{"compound": "rutile ZnF2", "space_group": "P42/mnm", "method": "DFT (LDA)", "remark": "without LO-TO splitting", "highest Γ-point phonon frequency [cm^-1]": 534, "experiment": "highest zone-centre phonon 522 cm⁻¹ (rutile, single crystal, B2g, Raman)"}
{"compound": "rutile tin dioxide", "space_group": "P4_2/mnm", "system": "geometry optimized with r2SCAN", "method": "CAM-B3LYP", "computed min. direct gap [eV]": 5.94, "experiment": "band gap 3.6 eV (bulk)"}